Simulation summary

An O atom (bonded to 2 In and 1 Ga; 3.76 Å from the defect) at an O vacancy holding one H (charge +1; as H on metal; the missing O was bonded to 1 In, 1 Ga and 1 Zn; nearest metals Ga at 1.8 Å, In at 2.1 Å, Zn at 2.5 Å, Ga at 2.8 Å and Zn at 3.4 Å) in amorphous In-Ga-Zn oxide (In:Ga:Zn = 1:2:1) was studied in DFT (r2SCAN) (remark: such values missed their lab check; a learned potential made the glass), where its ¹⁷O quadrupole coupling C_Q (eQV_zz/h) equals 5.55 MHz and its electric field gradient asymmetry parameter equals 0.07. An O atom (bonded to 1 In and 3 Zn; 2.91 Å from the defect) at an O vacancy holding one H (charge -1; as H on metal; the missing O was bonded to 3 In and 1 Zn; nearest metals In at 1.7 Å, Zn at 2.0 Å, Zn at 2.2 Å, Zn at 2.7 Å and Zn at 3.0 Å) in a-In-Zn-O (cation ratio In:Zn = 1:3) was studied in LAK on r2SCAN geometries (remark: such values missed their lab check; a learned potential made the glass; it may ionize in a larger cell; metals trap two of the electrons, and in HSE06 such forms are almost never as stable as charge +1; the sign means little, as η is near 1), where its ¹⁷O quadrupole coupling C_Q (eQV_zz/h) equals 2.30 MHz.